Simulation summary

We ran r2SCAN+rVV10 on a free-standing (001) film of 6 cation layers cut from monoclinic (P21/c) Hf0.5Zr0.5O2 (Hf and Zr in alternate planes, 2×1 cell, bare, doped with 1 N for O and 1 F for O per 53 Å² cell, dopants in the second cation layer at the face with the lower vacuum level before doping) (remark: this method missed its lab check) and found that its segregation energy relative to dopants at the film center (negative when segregation is favored) is -0.009 eV per N.
We ran LDA on r2SCAN+rVV10 geometries on a free-standing (001) film of 6 cation layers cut from monoclinic (P21/c) ZrO2 (2×1 cell, bare, doped with 2 N for O and 1 O vacancy per 54 Å² cell, dopants in the outermost cation layer) (remark: the same calculation in r2SCAN+rVV10 missed its lab check; the doped film is only metastable with the dopants in the middle) and found that its segregation energy relative to dopants at the film center (negative when segregation is favored) is -0.657 eV per N.